[PBEsol] supported Re_3 cluster on bare GaN(10-10), most stable structure located, not reacted with the substrate (remark: the same calculation in r2SCAN+rVV10 missed its lab check; rests on an intact structure that is metastable against reacting with the surface): binding energy per atom relative to isolated adatoms (positive = bound) = 1.41 eV, detachment energy of one atom to an isolated adatom = 2.00 eV
[PBEsol] 3-atom tin cluster adsorbed on the α-cristobalite SiO2(101) surface bearing 2.4 trimethylsiloxy and 2.4 OH groups per nm², most stable structure located, not reacted with the substrate (remark: the same calculation in r2SCAN+rVV10 missed its lab check; an atom lies within the surface; may include a change of the surface itself; includes the cost of raising sunken adatoms to the surface; a cluster changed between flat and heaped in this method; the flat form isn't level): binding energy per atom relative to isolated adatoms (positive = bound) = 1.55 eV, detachment energy of one atom to an isolated adatom = 2.60 eV
[rev-vdW-DF2] cluster of 5 Rh atoms on a single layer of 1T-PtSe2, most stable structure located, not reacted with the substrate (remark: the same calculation in r2SCAN+rVV10 missed its lab check; rests on an intact structure that is metastable against reacting with the surface): binding energy per atom relative to isolated adatoms (positive = bound) = 0.67 eV
[r²SCAN+rVV10] Rh_3 cluster on the bare (0001) surface of hexagonal La2O3, most stable structure located, not reacted with the substrate (remark: this method missed its lab check): binding energy per atom relative to isolated adatoms (positive = bound) = 0.88 eV, detachment energy of one atom to an isolated adatom = 1.70 eV, energy per metal atom referenced to the bulk phase of the metal = 2.50 eV, per-atom atomisation energy of the adsorbed cluster into gas-phase atoms, leaving the clean slab = 3.29 eV
[RPBE] supported Ni_5 cluster on bare TiC(100), most stable structure located, not reacted with the substrate (remark: the same calculation in r2SCAN+rVV10 missed its lab check): binding energy per atom relative to isolated adatoms (positive = bound) = 0.67 eV, detachment energy of one atom to an isolated adatom = 0.96 eV, energy per metal atom referenced to the bulk phase of the metal = 0.63 eV, per-atom atomisation energy of the adsorbed cluster into gas-phase atoms, leaving the clean slab = 3.50 eV, energy cost of dividing into two surface-bound clusters with 3 and 2 atoms = 1.50 eV
[HSE06+D3(BJ)//r²SCAN+rVV10] In_2/β-Si3N4(0001) (bare surface), most stable structure located, not reacted with the substrate (remark: the same calculation in r2SCAN+rVV10 missed its lab check; the surface is metastable, as it has a lower form): binding energy per atom relative to isolated adatoms (positive = bound) = 0.36 eV, detachment energy of one atom to an isolated adatom = 0.72 eV, per-atom atomisation energy of the adsorbed cluster into gas-phase atoms, leaving the clean slab = 3.44 eV
[r²SCAN+rVV10] a 2-atom In cluster on bare RuO2(110), lowest form found, unreacted with the surface (remark: this method missed its lab check; the slab's magnetism may be an artefact): binding energy per atom relative to isolated adatoms (positive = bound) = -0.13 eV, detachment energy of one atom to an isolated adatom = -0.26 eV, per-atom atomisation energy of the adsorbed cluster into gas-phase atoms, leaving the clean slab = 3.17 eV
[r²SCAN+rVV10] Sb2/Co(0001), most stable structure located, not reacted with the substrate (remark: this method missed its lab check): binding energy per atom relative to isolated adatoms (positive = bound) = 0.04 eV, detachment energy of one atom to an isolated adatom = 0.09 eV, per-atom atomisation energy of the adsorbed cluster into gas-phase atoms, leaving the clean slab = 4.03 eV
[PBEsol] 3-atom W nanocluster on the Si(100)-(2×1) surface whose dimer atoms are each terminated by one Cl, minimum-energy geometry found, adsorbate–surface reaction allowed (remark: the same calculation in r2SCAN+rVV10 missed its lab check; an atom lies within the surface; includes the cost of raising sunken adatoms to the surface; it reacts with the surface, and a lower structure may well be missing): binding energy per atom relative to isolated adatoms (positive = bound) = 0.89 eV
[r²SCAN+rVV10] Sb3/Ir(111), most stable structure located, not reacted with the substrate (remark: this method missed its lab check): binding energy per atom relative to isolated adatoms (positive = bound) = -0.09 eV, detachment energy of one atom to an isolated adatom = -0.17 eV, per-atom atomisation energy of the adsorbed cluster into gas-phase atoms, leaving the clean slab = 4.73 eV
[PBEsol] Pd_2 cluster supported on bare rutile TiO2(110), most stable structure located, not reacted with the substrate (remark: the same calculation in r2SCAN+rVV10 missed its lab check; depends on the slab's thickness): binding energy per atom relative to isolated adatoms (positive = bound) = 0.42 eV, detachment energy of one atom to an isolated adatom = 0.85 eV, energy per metal atom referenced to the bulk phase of the metal = 2.16 eV, per-atom atomisation energy of the adsorbed cluster into gas-phase atoms, leaving the clean slab = 2.28 eV
[PBEsol] Pt3/Rh(111), most stable structure located, not reacted with the substrate (remark: the same calculation in r2SCAN+rVV10 missed its lab check): binding energy per atom relative to isolated adatoms (positive = bound) = 0.46 eV, detachment energy of one atom to an isolated adatom = 0.93 eV, energy per metal atom referenced to the bulk phase of the metal = 0.72 eV
[PBEsol] supported Bi_3 cluster on bare ZrN(100), most stable structure located, not reacted with the substrate (remark: the same calculation in r2SCAN+rVV10 missed its lab check): binding energy per atom relative to isolated adatoms (positive = bound) = -0.06 eV, detachment energy of one atom to an isolated adatom = 0.29 eV, per-atom atomisation energy of the adsorbed cluster into gas-phase atoms, leaving the clean slab = 3.03 eV
[PBEsol] Fe_2 cluster on 1L-MoSe2, most stable structure located, not reacted with the substrate (remark: the same calculation in r2SCAN+rVV10 missed its lab check; rests on an intact structure that is metastable against reacting with the surface; the flat form isn't level): binding energy per atom relative to isolated adatoms (positive = bound) = 0.13 eV, detachment energy of one atom to an isolated adatom = 0.27 eV, energy per metal atom referenced to the bulk phase of the metal = 3.12 eV, per-atom atomisation energy of the adsorbed cluster into gas-phase atoms, leaving the clean slab = 2.54 eV
[HSE06+D3(BJ)//r²SCAN+rVV10] In_4 cluster on 1L-MoTe2, most stable structure located, not reacted with the substrate (remark: the same calculation in r2SCAN+rVV10 missed its lab check): binding energy per atom relative to isolated adatoms (positive = bound) = 0.16 eV, per-atom atomisation energy of the adsorbed cluster into gas-phase atoms, leaving the clean slab = 1.91 eV, energy cost of dividing into two surface-bound clusters with 2 and 2 atoms = 0.66 eV